DFT results

| crystal | symmetry | case | functional | remark | result |
|---|---|---|---|---|---|
| NaAlTe2 | Amm2 | I substituting for Te (4-fold site), 1 in 18 | PBE+D3(BJ) | - | mean density of states in a window of roughly ±0.4 eV centred on EF 0.365 states/eV per atom |
| MoAlB MAB phase | Cmcm | (001) surface, 6.2 Å film | r2SCAN+rVV10 | doubtful: it includes the strain energy of another functional's geometry | specific surface energy 3.19 J/m^2 |
| InAlAs2 | P1 | neutral As vacancy (site 1 of 6), 24-atom cell, from the pure elements | SevenNet-l3i5 (machine-learned potential) | - | formation energy E_f 3.14 eV |
| hexagonal MoNbSe4 | P-6m2, No. 187 | neutral Mo-on-Se antisite (Mo_{Se}) (next to 3 Mo), 24 atoms per supercell, pure elements as reference | rev-vdW-DF2 | - | formation energy E_f 4.46 eV |